First-principles data

RhAu2Zn3 in P4/mmm, #123, (110) face, 6.4 Å film
functional: r2SCAN
surface formation energy: 1.2 J/m2

Rb2TeAt6 in I4/m, (101) surface, 6.7 Å film
functional: r2SCAN
IP: 5.7 eV

LaPtInGa2 in P4/nmm, (100) surface, 6.6 Å film
functional: optB88-vdW
D(E) averaged from about 0.2 eV below to about 0.2 eV above EF: 0.563 states/eV per atom

Zr2TiRe8Al in P3m1, #156
functional: r2SCAN
calculated density: 14.52 g/cc
mean nearest-neighbour distance: 2.701 Å
lattice parameter a: 5.209 Å
cell parameter along the c axis: 8.503 Å
mean nearest-neighbour (NN) distance of titanium for a coordination number of 16: 3.085 Å
mean nearest-neighbour (NN) distance of zirconium for a coordination number of 16: 3.084 Å

CoNiAgSb4 in C2/m, #12
functional: MACE-MPA-0 (machine-learned potential)
volume: 21 A^3/atom

SrO6Cl2 in Fdd2, Br substituting for Cl, 1 in 8
functional: r2SCAN
remark: doubtful
substitution energy E_sub: 0.4 eV

Ca2CuAgTe2F2 in P-4m2
functional: r2SCAN
remark: doubtful
directional harmonic mean hole mass ⟨1/mh*⟩⁻¹: 0.529 m0

Ca2N2S in C2/c, #15, (010) face, 7.7 Å film
functional: TM
work function φ: 2.9 eV

Sr2Ni4GeSi in P-3m1, (10-10) surface, 7.0 Å film
functional: PBEsol
calculated electronic band gap: 0.0 eV

Ba2Cu2Cd2S5 in C2/m, #12, (100) face, 19.9 Å film
functional: PBEsol
surface formation energy: 0.5 J/m2

V3Ni in Pm-3n, #223, substitutional molybdenum on the vanadium site, 1 in 24
functional: vdW-DF2
remark: doubtful: it includes the strain energy of another functional's geometry
substitution energy E_sub: 0.3 eV

Ba4Bi7Sb in P2/m, #10
functional: r2SCAN
remark: doubtful: the cells may differ in a second way, such as a distortion that only some of them made, so their differences needn't come from the stated change
G_VRH: 7.77 GPa
E_VRH: 21.84 GPa
mixing energy relative to BaBi2 and BaSb2 in the Fd-3m structure: -1.893 meV atom⁻¹

HfSeTe in Cm, sheet, 1 layer
functional: HISS
calculated electronic band gap: 0.7 eV

Rh3Pt in P63/mmc, #194
functional: HISS
calculated electronic band gap: 0.0 eV

zincblende MgTe, substitutional germanium on the tellurium site, 1 in 16
functional: r2SCAN
lattice parameter a: 6.455 Å
average nearest-neighbor distance at the 4-coordinate dopant site: 2.731 Å
relative variation of the volume per atom: -0.474 %

Sc2Zr3Zn2 in R3m, (11-20) surface, 11.9 Å film
functional: HSE06
remark: doubtful: it includes the strain energy of another functional's geometry
surface formation energy: 1.6 J/m2